Simulation summary

diamond cubic Si (space group Fd-3m), In on Si's site next to interstitial O, charge 0, spin 1/2, about Cs symmetry, nucleus: Si with 4 Si at 2.35 to 2.36 Å, 7.47 Å from the atom with the most spin / DD-PBE0 on HSE06 geometries / Voronoi spin population of the atom: 0.031 electrons
gas-phase silylation Ir(EtCp)(cod) + SiH4 → Ir(SiH3)(cod) + EtCpH, EtCpH: 1-ethylcyclopentadiene, cod: 1,5-cyclooctadiene / ωB97X-D3(BJ) / ΔSr(T = 298 K, P = 1 bar): 68.4 J/(mol K) / zero-point vibrational energy contribution to the heat of reaction: 2.6 kJ/mol
Ti (space group P63/mmc, no. 194), randomly distributed H interstitials, 3.1 per 100 lattice sites / DFT (PBEsol) / shortest H–H distance: 2.89 Å / minimum H–Ti nearest-neighbor distance: 2.04 Å / shortest Ti–Ti distance: 2.81 Å
a-InGaZnO4 at a low density of 5.53 g/cm³, In atom (neighbours O at 2.08, 2.12, 2.15, 2.15, 2.30 and 2.40 Å; nearest metal In at 3.16 Å; 4.42 Å from the defect) at an O vacancy (charge +1; the missing O was bonded to 2 Ga and 3 Zn; nearest metals Ga at 1.6 Å, Zn at 2.3 Å, Zn at 2.4 Å, Ga at 2.4 Å and Zn at 2.4 Å) / LAK on r²SCAN geometries (remark: a learned potential made the glass; this form is never the stable one in HSE06) / s-channel spin population in the atom's projector augmented-wave sphere: 0.002 electrons / on-site p spin magnetisation within the PAW radius: 0.002 electrons / d spin density integrated over the atom's PAW sphere: 0.001 electrons
reaction SiCl* → Cl* + Si* on Si-terminated HfSi(210) (axes b < c < a) / harmonic transition-state theory on optB88-vdW//rev-vdW-DF2 (remark: the same calculation in rev-vdW-DF2 missed its lab check on barriers) / log10(kf/s⁻¹) at 200 °C: 11.0 / log10(kf/s⁻¹) at 300 °C: 11.3 / log10(kf/s⁻¹) at 400 °C: 11.6 / log10 of the reverse rate constant in s⁻¹ at 300 °C, per site at unit coverages: 6.9
F-containing a-SiO2 after O → 2 F exchange at 2.1 O/nm² (rearranged structure), reaction O(surface) + 2 HF(g) → 2 F(surface) + H2O(g), 1.45 nm² cell / RPBE//r²SCAN+rVV10 (remark: not checked against measurements; one patch of a glass that a learned potential made) / coverage-averaged reaction energy, 0 → this coverage: -1.01 eV / mean ΔE_rxn from 1.4 nm⁻² up to this coverage: -0.79 eV
amorphous In-Ga-Zn-O (In:Ga:Zn = 5:1:3), O atom (bonded to 1 In, 1 Ga and 1 Zn; 3.23 Å from the defect) at interstitial H (charge -1; as H on metal; nearest metals In at 1.8 Å, In at 2.3 Å, In at 2.4 Å, Zn at 2.7 Å and In at 3.4 Å) / LAK on r²SCAN geometries (remark: such values missed their lab check; a learned potential made the glass; usually not the lowest form at this charge; includes a lasting rearrangement of the glass) / C_Q (e²qQ/h) of ¹⁷O: 4.20 MHz
Mo3Si (space group Pm-3n, no. 223), P on the Mo site (P_Mo) / RPBE (remark: not checked against measurements) / ΔEf relative to the most stable P site (Mo-rich limit set by E_f = 0 for a native defect): 2.84 eV / ΔEf relative to the most stable P site (Si-rich limit set by E_f = 0 for a native defect): 0.00 eV / E_f − E_f,min for P sites at mid-range chemical potentials: 1.11 eV
pair of neutral Co and Rh atoms in vacuum, lowest electronic state found, spin-unrestricted / scalar-relativistic r²SCAN / number of spin-up minus spin-down electrons with the atoms 0.3 Å apart: 2 / number of spin-up minus spin-down electrons with the atoms 0.35 Å apart: 2 / number of spin-up minus spin-down electrons with the atoms 0.4 Å apart: 2 / number of spin-up minus spin-down electrons with the atoms 0.45 Å apart: 2 / number of spin-up minus spin-down electrons with the atoms 0.5 Å apart: 2 / number of spin-up minus spin-down electrons with the atoms 0.6 Å apart: 2
bare rutile SnO2(110), ordered monolayer of the thiol C8H18S (R-SH → RS* + H*, R = octyl, H* on a surface anion), 3.11 molecules per nm², 2 per cell / BEEF-vdW on rev-vdW-DF2 geometries (remark: not checked against measurements; sensitive to the slab's thickness) / per-molecule reaction energy ΔEr (from the uncoated surface and gaseous reactant, ΔEr < 0 favorable): -1.90 eV
the aqueous cleavage of the Si-Si bond of Si(OH)-Si across the dimer of a nine-atom cage cut from Si(100) and capped with H (a cluster model of silicon) by F⁻, 3 further explicit waters, etchant at 1 mol/L, associative path / ωB97M-V/SMD//B3LYP-D4 (remark: this method missed its lab check) / electronic energy of the product complex relative to the isolated reactants: -120.5 kJ/mol
pristine Al(111) surface, reaction MoO2Cl2 → MoOCl2* + O* (dissociative adsorption), 1.10 nm² cell / RPBE//r²SCAN+rVV10 (remark: r2SCAN+rVV10 missed its lab check on barriers; a barrierless path may exist; a higher saddle may lie on the way; a lower path may exist; a structure isn't fully relaxed; other bonds change too; the saddle covers only a later part of the step) / activation barrier from the start of the path: 0.08 eV